{"compound": "tetragonal CuBiO4", "space_group": "No. 82", "method": "r2SCANh", "calculated direct band gap [eV]": 1.653}